DFT results

Compound, Case, Theory, Remark, Result
amorphous Ga-Zn oxide (Ga:Zn = 1:1), "O atom (bonded to 2 Ga and 1 Zn at 1.85 to 1.94 Å), defect-free, quenched sample 1", HSE06 on r²SCAN geometries, such values missed their lab check; a learned potential made the glass, ¹⁷O NMR quadrupolar coupling parameter C_Q 4.75 MHz
amorphous In-Ga-Zn-O (In:Ga:Zn = 2:2:1), "O atom (of a hydroxyl; neighbours In at 2.17 Å (which has 6 O), In at 2.24 Å (6 O), In at 2.28 Å (6 O); H at 0.988 Å; 0.99 Å from the defect) at interstitial H (charge +1; as a hydroxyl; nearest metals In at 2.3 Å, Ga at 2.6 Å, In at 2.6 Å, In at 2.7 Å and Ga at 2.9 Å)", HSE06 on r²SCAN geometries, such values missed their lab check; a learned potential made the glass, ¹⁷O NMR quadrupolar coupling parameter C_Q -4.31 MHz; quadrupole asymmetry parameter η 0.69
amorphous oxide of Ga and Zn in the atomic ratio 1:2, "O atom (neighbours Ga at 1.81 Å (which has 4 O), Zn at 1.97 Å (4 O), Zn at 2.00 Å (4 O); 2.54 Å from the defect) at interstitial H (charge -1; as H on metal; nearest metals Ga at 1.5 Å, Zn at 2.2 Å, Zn at 2.3 Å, Zn at 2.9 Å and Zn at 3.4 Å)", LAK on r²SCAN geometries, such values missed their lab check; a learned potential made the glass; usually not the lowest form at this charge, ¹⁷O NMR quadrupolar coupling parameter C_Q -3.99 MHz; quadrupole asymmetry parameter η 0.78
amorphous In-Ga-Zn-O (In:Ga:Zn = 2:1:1), "O atom (bonded to 3 In and 1 Ga; 3.33 Å from the defect) at an O vacancy holding two H (charge 0; as two H on metals; the missing O was bonded to 3 In and 1 Zn; nearest metals In at 2.0 Å, In at 2.2 Å, In at 2.3 Å, Zn at 3.1 Å and Ga at 3.6 Å)", LAK on r²SCAN geometries, such values missed their lab check; a learned potential made the glass, ¹⁷O NMR quadrupolar coupling parameter C_Q -2.43 MHz
amorphous In-Ga-Zn oxide (In:Ga:Zn = 3:2:1), "O atom (bonded to 2 In and 1 Zn; 2.92 Å from the defect) at an O vacancy holding one H (charge +1; as H on metal; the missing O was bonded to 3 In and 1 Ga; nearest metals Ga at 2.1 Å, In at 2.2 Å, In at 2.3 Å, In at 2.6 Å and Zn at 3.6 Å)", r²SCAN, such values missed their lab check; a learned potential made the glass, ¹⁷O NMR quadrupolar coupling parameter C_Q 5.71 MHz; quadrupole asymmetry parameter η 0.61
amorphous In2O3, "O atom (bonded to 3 In; 3.21 Å from the defect) at an O vacancy (charge +2; the missing O was bonded to 4 In; nearest metals In at 2.1 Å, In at 2.2 Å, In at 2.9 Å, In at 3.0 Å and In at 3.9 Å)", r²SCAN, such values missed their lab check; a learned potential made the glass, ¹⁷O NMR quadrupolar coupling parameter C_Q 5.56 MHz; quadrupole asymmetry parameter η 0.40
amorphous InGaZnO4 quenched at 3 K/ps, "O atom (bonded to 2 Ga and 1 Zn; 3.29 Å from the defect) at interstitial H (charge -1; as a hydroxyl; nearest metals Ga at 2.4 Å, Ga at 2.5 Å, Zn at 2.5 Å, Ga at 2.8 Å and In at 2.8 Å)", r²SCAN, "such values missed their lab check; a learned potential made the glass; the structure isn't a minimum in HSE06; metals trap two of the electrons, and in HSE06 such forms are almost never as stable as charge +1; includes a lasting rearrangement of the glass", ¹⁷O NMR quadrupolar coupling parameter C_Q 5.96 MHz; quadrupole asymmetry parameter η 0.30
amorphous In-Ga-Zn-O (In:Ga:Zn = 1:1:4), "O atom (bonded to 1 Ga and 2 Zn at 1.81 to 1.95 Å), defect-free, quenched sample 4", LAK on r²SCAN geometries, such values missed their lab check; a learned potential made the glass, ¹⁷O NMR quadrupolar coupling parameter C_Q 4.82 MHz